DFT results

## IInS4Sb2 (C2/m, #12)
r2SCAN+rVV10 shifted to the HSE06 gap results
calculated absorption threshold measured from the band-gap energy: 0.46 eV
threshold energy for direct absorption of 10 per micrometer: 2.54 eV
α_dir(589 nm): 3.2 per μm
limiting efficiency of a 0.5-micrometre-thick solar cell based on the direct absorption spectrum: 19.9 %

## UN (R-3m)
HSE06 results
calculated band-gap energy: 0.0 eV
experimental value: UN (Fm-3m): band gap 0 eV (a metal, no gap)

## BaIn2P2 (P63/mmc, #194)
r2SCAN+rVV10 results
electron eff. mass (ab plane): 0.34 m₀
c-axis electron effective mass: 0.75 m₀

## Ba2MnNpS6 (C2/m, #12)
r2SCAN shifted to the HSE06 gap results
refractive index n (λ → ∞): 4.11
electronic dielectric constant: 16.9
index of refraction n for 589 nm light: 2.83
long-wavelength Δn: 0.119
birefringence at 589 nm: 0.373
threshold energy for direct absorption of 1 per micrometer: 0.46 eV

## Fr3Co2F7 (I4/mmm)
r2SCAN+U results
average atomic basin volume of francium from Bader analysis: 34.5 Å3
average atomic basin volume of cobalt from Bader analysis: 9.7 Å3
average atomic basin volume of fluorine from Bader analysis: 13.7 Å3

## CsLiZnS2 (I-4m2)
r2SCAN results
hole effective mass in the ab plane: 1.6 m₀
mh* along c: 3.7 m₀

## BeCdTe2 (Cm, #8)
r2SCAN+rVV10 results
electron effective mass at 2° from the c axis: 0.19 m₀
electron effective mass along the b axis: 0.36 m₀
effective mass of conduction electrons along a direction inclined 2° to the reciprocal lattice vector a*: 0.75 m₀

## CaHfN4Y2 (P2/m, #10)
r2SCAN results
magnitude of the Hf quadrupole coupling constant: 1430 MHz
highest Hf NQR frequency: 304 MHz

## C6H12ClNO2 (P21, #4)
r2SCAN+rVV10 shifted to the HSE06 gap results
refractive index n (λ → ∞): 1.60
electronic dielectric constant: 2.56
index of refraction n for 589 nm light: 1.61
long-wavelength Δn: 0.050
birefringence at 589 nm: 0.052
reciprocal dispersive power: 64

## BaCuPuS3 (Cmcm)
r2SCAN results
electron density-of-states effective mass: 4.3 m₀
electron effective density of states (Nc) at 300 K: 2.3e+20 cm^-3
energy distance to the next-lowest conduction band with the same spin orientation: 0.00 eV
energy separation to the opposite-spin conduction band minimum: 0.37 eV
effective mass of holes: 0.96 m₀
valence-band density-of-states effective mass: 0.88 m₀

## Cl6HgPdTl2 (C2/m, #12)
r2SCAN+rVV10 results
shortest Pd–Cl distance: 2.31 Å
shortest Hg–Cl distance: 2.33 Å
shortest Tl–Cl distance: 3.16 Å

## MgGa2Te4 (I-42m)
r2SCAN+rVV10 results
E_above_hull: 19 meV per atom
cohesion energy: 3.11 eV atom⁻¹
density: 5.05 g/cm^3
formation energy with SOC: -0.546 eV atom⁻¹